DFT results

Calculations on an ordered monolayer of the phosphonic acid C11H25O4P (R-PO(OH)2 → RPO3H* + H*, R = 11-hydroxyundecyl, H* on a surface anion) on clean (111) facet of Cu2O with BEEF-vdW on rev-vdW-DF2 geometries (remark: this kind of calculation missed its lab check; a non-stoichiometric surface may be more stable; at one density or more, not every molecule is bonded to the surface; at one density or more, protons moved, so the layer isn't quite the equation's product; at one density or more, includes a rearrangement of the surface) yield a packing density with the lowest energy per molecule (out of 3.23 and 4.84) of 3.23 molecules/nm².
Calculations on an ordered monolayer of the phosphonic acid C6H7O3P (R-PO(OH)2 → RPO3H* + ½ H2, R = phenyl) on bare Cu(111) with BEEF-vdW on rev-vdW-DF2 geometries (remark: this kind of calculation missed its lab check) yield a packing density with the lowest energy per molecule (out of 3.64, 4.55 and 5.21) of 3.64 molecules/nm².
Calculations on an ordered monolayer of the alcohol C10H5F17O (R-OH → RO* + H*, R = 1H,1H,2H,2H-perfluorodecyl, H* on a surface anion) on clean monoclinic HfO2(-111) with optB88-vdW on rev-vdW-DF2 geometries (remark: this kind of calculation missed its lab check; at one density or more, protons moved, so the layer isn't quite the equation's product) yield a packing density with the lowest energy per molecule (out of 2.29 and 3.44) of 2.29 molecules/nm².
Calculations on an ordered monolayer of the alkyne C6H10 (R-C≡CH → RCC* + ½ H2, R = butyl) on bare W(110) with BEEF-vdW on rev-vdW-DF2 geometries (remark: this kind of calculation missed its lab check) yield a packing density with the lowest energy per molecule (out of 3.54, 4.04 and 4.72) of 3.54 molecules/nm².
With BEEF-vdW on rev-vdW-DF2 geometries, we obtain for an ordered monolayer of the amine C12H27N (R-NH2 → RNH2*, R = dodecyl) on clean α-Al2O3(0001) surface (remark: this kind of calculation missed its lab check) a packing density with the lowest energy per molecule (out of 2.56, 3.41 and 5.11) of 2.56 molecules/nm².
With rev-vdW-DF2, we obtain for an ordered monolayer of the carboxylic acid C12H24O2 (R-COOH → RCOO* + H*, R = undecyl, H* on a surface anion) on TiO2 (anatase, (101) surface, no adsorbates) (remark: this kind of calculation missed its lab check) a packing density with the lowest energy per molecule (out of 2.58, 3.45 and 5.17) of 3.45 molecules/nm².
Calculations on an ordered monolayer of the thiol C8H18S (R-SH → RS* + H*, R = octyl, H* on a surface anion) on clean monoclinic WO3(001) with optB88-vdW on rev-vdW-DF2 geometries (remark: this kind of calculation missed its lab check; at one density or more, protons moved, so the layer isn't quite the equation's product) yield a packing density with the lowest energy per molecule (out of 1.84 and 3.69) of 3.69 molecules/nm².
With rev-vdW-DF2, we obtain for an ordered monolayer of the alkyne C12H5F17 (R-C≡CH → RCC* + ½ H2, R = 1H,1H,2H,2H-perfluorodecyl) on pristine Mo(110) (remark: this kind of calculation missed its lab check) a packing density with the lowest energy per molecule (out of 2.38, 2.86 and 3.58) of 3.58 molecules/nm².